Calculated properties

A C atom (in C14H16Ru; bonded to 3 C and Ru; one of 2 alike) of reacted Ru(EtCp)2 (split into C14H16Ru (on Ru) and 2 × H (on Ru)) on bare Ru(0001) surface (θ = 0.99 nm⁻²) was studied in r²SCAN ΔSCF on r²SCAN+rVV10 geometries (remark: its lab check passed, but had no case like this; other products may be lower; the hole is probably overscreened in this small cell), where its core-level C 1s binding energy (from the Fermi level, calibrated to one measured line) equals 285.06 eV.